Task: estimate the HSE06 + transition-state theory with a kT/h prefactor result for an O3≡Si• dangling bond near the SiO$_{2}$/Si$_{0.75}$Ge$_{0.25}$(001) interface, with the Si$_{0.75}$Ge$_{0.25}$ pseudomorphically strained to Si (3.6 Å into the amorphous SiO2 from interface 2, total charge 0, reaction: Si-H + H2S → Si-SH + H2) (remark: one path at one site in one model; not checked against measurements).
Answer: log10 of the ZPE-corrected forward rate constant in s⁻¹ at 125 °C -8.4 and log10 of the ZPE-corrected forward rate constant in s⁻¹ at 400 °C 0.6

Q: What does r2SCAN-D4/SMD//B3LYP-D4 give for the aqueous reaction H3PO4 + Si(OH)3(OSi(OSiH3)3) → Si(OH)3(OP(O)(OH)2) + Si(OH)(OSiH3)3 (undissociated molecules at 1 mol/L in pure water, no explicit solvent) (remark: checked against only a few measurements)?
A: The ΔG of reaction (25 °C) is 12.0 kJ mol⁻¹.

Q: What does HSE06 on r2SCAN+rVV10 geometries give for layered hexagonal (held flat) GaN with Ca on 8.33% of the cation sites and Sn on 8.33% of the cation sites (stress-free, one quasi-random Ga40Ca4Sn4N48 cell) (remark: not checked against measurements)?
A: The E$_{VBM}$ − E$_{VBM}$(wurtzite), aligned at the anions is 0.41 eV and the CBM relative to wurtzite CBM (aligned at the anions) is 0.05 eV.

Q: What does r2SCAN molecular dynamics give for the recoil ejection of CuCl from the surface of Cl-modified Cu(100) (7.9 Cl nm⁻² added to the bare surface) (CuCl kicked as a unit along the outward surface normal, shared ligands included, bound by 8 Cu-Cu, 1 Cu-Cl and 3 Cl-Cu bonds, Cu 1.66 Å below the topmost atom, 1.01 nm² supercell, T = 0 K, one 6.533 eV recoil trajectory)?
A: The maximum substrate atom displacement at the moment of CuCl escape is 2.83 Å.

Task: estimate the LDA on r2SCAN+rVV10 geometries result for an isolated slab with 6 metal-atom layers built from bulk P21/c ZrO$_{2}$ in the (001) orientation (2×1 cell, bare faces, 2 yttrium in place of zirconium and 1 oxygen vacancy per 54 Å² cell, dopants in the middle layers) (remark: not checked against measurements; the doped film is only metastable).
Answer: dopant solution energy (bixbyite Y$_{2}$O$_{3}$ consumed, monoclinic ZrO$_{2}$ formed) 0.342 eV per Y and absolute change on doping in the vacuum-level difference between the two faces 0.05 eV

Task: estimate the HSE06 hybrid DFT result for a W$_{\mathrm{Al}}$ center in Ga$_{3}$AlP$_{4}$ [P$\bar{4}$3m, cubic] (alloy with ordered site occupancies) (remark: spin-orbit coupling matters here, and is left out; less sure for a partly filled d or f shell).
Answer: trap level E$_{t}$ − E$_{v}$ (+1/0) 1.18 eV, trap depth E$_{c}$ − E$_{t}$ (+1/0) 1.11 eV, trap level E$_{t}$ − E$_{v}$ (0/-1) 1.69 eV and trap depth E$_{c}$ − E$_{t}$ (0/-1) 0.60 eV

Task: estimate the RPBE on r2SCAN geometries result for Li on Ta's site in amorphous Ta50C25N25 (mean over sites) (remark: not checked against measurements; a learned potential made the glass).
Answer: substitution energy relative to bulk Li and bulk Ta 0.58 eV

Task: estimate the binary-encounter-Bethe (BEB) theory on G0W0 levels//ωB97X-D3(BJ) result for gaseous CHF2CF2CH2F (name: 1,1,2,2,3-pentafluoropropane) (remark: not checked against measurements).
Answer: incident electron energy at maximum ionization cross section 110 eV

Task: estimate the HSE06 hybrid DFT result for an O vacancy near the amorphous SiO$_{2}$/β-Ga$_{2}$O$_{3}$($\bar{2}$01) interface (5.1 Å into the amorphous SiO2 from interface 1, total charge 0, reaction: Si-Si + HF → Si-F + H-Si) (remark: one path at one site in one model; an end point may not be fully relaxed; not checked against measurements).
Answer: energy of the initial state with respect to the neutral site plus free HF 0.26 eV, relative energy of the transition state (zero: separated neutral site and HF gas molecule) 1.66 eV and energy of the final state with respect to the neutral site plus free HF -1.34 eV

Q: What does HSE06-D3(BJ)//r2SCAN+rVV10 give for the ligand transfer F* + TiCl4 → Cl* + TiFCl3, which hands Cl to a top Al atom (originally bonded to 5 F; already with 2 Cl in place of as many F) on α-AlF3(01-12) at its fivefold site (1.92 nm² cell) (remark: not checked against measurements; other bonds change too; the ligand ends on another atom)?
A: The energy change of reaction, separated reactants to products after desorption is -0.02 eV.

Task: estimate the r2SCAN meta-GGA result for BeSe [F$\bar{4}$3m, cubic] (under uniaxial tension along [100], all other stress components relaxed) (remark: past the first instability in r2SCAN).
Answer: lateral strain in the [010] direction at 30% elongation -3.8 %, lateral strain in the [010] direction at 32.5% elongation -3.8 %, lateral strain in the [010] direction at 35% elongation -3.8 %, lateral strain in the [010] direction at 37.5% elongation -3.7 %, lateral strain in the [010] direction at 40% elongation -3.5 % and lateral strain in the [010] direction at 42.5% elongation -3.4 %

Q: What does rev-vdW-DF2//r2SCAN+rVV10 give for the etch step *HfF4 + *O + HF(g) + HF(g) → *HfF4-F + *O-H + HF(g) (HF splitting its H-F bond over HfF4 and O, with a second HF as the proton's relay) on fluorinated ($\bar{1}$11) facet of m-HfO$_{2}$ carrying 18.3 F per square nanometre (initial first coordination shell of one Hf: O at 1.96, 1.98, 2.22 Å and F at 2.01, 2.05, 2.14, 2.34 Å, in-plane cell area 1.31 nm²) (remark: not checked against measurements; a better way to the gas may need less; the surface is metastable, as it has a lower form)?
A: The overall energy barrier, desorption included (largest energy rise from any state to any later state) is 1.77 eV.

Task: estimate the BEEF-vdW on rev-vdW-DF2 geometries result for an ordered monolayer of the alkyne C20H38 (R-C≡CH → RCC* + ½ H2, R = octadecyl) on bare Co(0001) surface (3.81 molecules/nm², 1 per cell) (remark: this kind of calculation missed its lab check; such changes were mostly too negative).
Answer: work-function modification Δϕ due to the coating -1.06 eV

Task: estimate the r2SCAN meta-GGA result for lithium-doped CdTe (F-43m) with a dopant concentration of 2.3×10²⁰ atoms/cm³ (1.56% of the cadmium replaced) (periodic impurity array (q = 0), undoped r2SCAN+rVV10 latt. params., w/o SOC) (remark: not checked against measurements).
Answer: hole–dopant scattering potential (rms matrix element × cell volume) for states 0.42 Å⁻¹ apart and 0.12 eV from the band edge 27 eV Å³

Task: estimate the rev-vdW-DF2 result for the band of the antisymmetric Ti-Cl stretch of Cl bonded to Ru and Ti (one mode per cell) at the reacting site after the step TiCl4 → TiCl3* + Cl* on clean Ru(0001) surface (1.0 nm² surface cell) (remark: the product may have lower forms).
Answer: average length of the stretching bonds 2.337 Å

Q: What does HSE06 ΔSCF on r2SCAN geometries give for the In$_{\mathrm{Cd}}$-V$_{\mathrm{Cd}}$ complex in zincblende CdTe (charge -1, atom: In with 4 Te at 2.77 to 2.85 Å, part of the defect) (remark: such values missed their lab check, which had only other elements)?
A: The In 3d XPS chemical shift vs. In on the Cd site (q = +1) is -0.61 eV.